First-principles data

NiGeO$_3$ (R$\bar{3}$) by r2SCAN+U → bulk modulus 216 GPa
(105)-oriented RbPb$_2$Sn$_2$ surface (I4/mmm) by r2SCAN+rVV10 → work function 3.47 eV
Na$_2$SiO$_3$ (Cmc2$_1$) by r²SCAN → density 2.67 g/cm³, energy above competing phases -47 meV/atom, cohesive energy 5.11 eV/atom [measured: density 2.61 g/cm³ (298 K)]
Ti$_9$SnO$_{20}$ (C2/m) by r2SCAN with independent particles and HSE06's gap → Abbe number 18.1, spread of the onset of absorption between polarisations 0.30 eV, electronic permittivity by independent particles 5.60, limiting solar efficiency of a film 500 nm thick 0.2 %, absorption coefficient at 589 nm 0.00 per μm
Sc$_3$In$_2$Te$_6$ (C2/m) by r2SCAN+rVV10 → density 5.54 g/cm³, energy above competing phases 42 meV/atom, cohesive energy 4.06 eV/atom, states at Fermi level 0.29 per eV per atom
In$_3$GaN$_4$ (Cm) by strained cells' stresses (r2SCAN) → longitudinal modulus, as AMSET was given it 237 GPa
Y$_3$Sc$_2$Ge$_3$ (P6$_3$/mcm) by r²SCAN (remark: the magnetic order is undecided) → net moment 0.09 μB per atom
HfCuGe$_2$ (P4/nmm) by r²SCAN → shear modulus 78 GPa, Young's modulus 195 GPa
Co2CrGa (Fm-3m), j: 0.2, double counting: fixed, bands: r2scan, kelvin: 600 by r2SCAN+DMFT at 600 K with J = 0.2 eV and a fixed double counting, paramagnetic, with an assumed rate for phonons (remark: with mostly assumed scattering) → paramagnet's resistivity at 600 K by DMFT 68 μΩ cm, paramagnet's Seebeck coefficient at 600 K by DMFT -27 μV/K
(001)-oriented ZrSe$_3$ surface (P2$_1$/m) by r2SCAN+rVV10 → ionization potential 5.63 eV
rhombohedral Zn<sub>4</sub>KSb<sub>3</sub>O<sub>12</sub> (R3) by HSE06, of the electrons alone, at long wavelengths → birefringence 0.018, refractive index 1.863
BaVS3 (Cmc21) by r²SCAN → theoretical band gap 0.70 eV
Lu$_2$BC$_2$ (I4/mmm) by r²SCAN → density 9.55 g/cm³, energy above competing phases 6 meV/atom, states at Fermi level 0.36 per eV per atom
As$_3$Se$_2$ (R$\bar{3}$m) by r²SCAN → phonon-limited resistivity at 300 K along the best direction 57.32 μΩ cm
Rb3TeSe2 (P-62m) by r2SCAN+rVV10, without spin-orbit coupling, over all directions → mean electron mass 0.23 electron masses
Cs2Mg3SnP4 (Cm) by r²SCAN → theoretical least direct gap 0.42 eV